DFT-LDA predicts that tetragonal Nb4Al3 (I4/mmm) (+3% biaxial strain in the (001) plane) has an electronic DOS in a window of about ±0.2 eV centered on the Fermi energy of 0.959 states/eV per atom. PET-OMat-S (machine-learned potential) gives orthorhombic Nd2Cu2Cd (Immm) a formation energy per atom of -0.25 eV/atom. DFT (r2SCAN) gives tetragonal TiCr2Pt9 (P4/mmm) a total magnetic moment per atom of 0.50 Bohr magnetons per atom. optB88-vdW gives tetragonal HfRh4Ag2Si (P4/mmm) a calculated VBM–CBM gap of 0.00 eV. DFT (r2SCAN) gives cubic CoCu3 (Pm-3m) (spins parallel) an electronic DOS in a window of about ±0.4 eV centered on the Fermi energy of 0.487 states/eV per atom, a near-EF spin polarization of -40.21 % and a largest local spin magnetic moment μ_spin of 1.775 Bohr magnetons. hybrid DFT (HSE06) gives Ta3Ti2W3 (Immm) (-1.6% uniaxial strain along [001]) a calculated VBM–CBM gap of 0.00 eV. PET-OMat-S (machine-learned potential) gives tetragonal Li3In (I4/mmm) a cell volume per atom of 18.2 Å^3/atom. optB86b-vdW gives cubic MgSc3O (Pm-3m) an electronic DOS in a window of about ±0.2 eV centered on the Fermi energy of 0.557 states/eV per atom. DFT (r2SCAN) predicts that rhombohedral BaLa2FeO6 (R-3) (on the lattice of BaSc2FeO6) has a mean NN distance of 1.985 angstrom and a ⟨dNN⟩ (La site, 6-fold coordination) of 2.486 angstrom. BEEF-vdW gives Hf2CoPd9 (P4/mmm) a total magnetic moment per atom of 0.23 Bohr magnetons per atom. PET-MAD-S 1.6 (machine-learned potential) predicts that SnPtS4 (P2/m) (remark: doubtful: it includes the strain energy of another functional's geometry) has a formation energy per atom of -0.50 eV/atom. CAM-B3LYP gives hexagonal Sc3CuSnSe7 (P63) a calculated VBM–CBM gap of 4.29 eV. DFT (PBEsol) gives tetragonal Mg2SnSiN4 (I-42m) a cell volume per atom of 12.1 Å^3/atom. DFT (r2SCAN) predicts that Cr4AgZnSe8 (F-43m) has a formation energy per atom of -0.75 eV/atom. DFT-LDA predicts that orthorhombic Rh5Ni (Cmmm) (on the lattice of Rh5Pt) has a calculated VBM–CBM gap of 0.00 eV. PET-OMAD-S (machine-learned potential) predicts that orthorhombic K4Au2PBi (Amm2) has a bulk modulus B0 of 19 GPa.